Calculated properties

| crystal | space group | method | calculated band gap [eV] |
|---|---|---|---|
| KClF6 | R-3m | HSE06 hybrid DFT | 4.46 |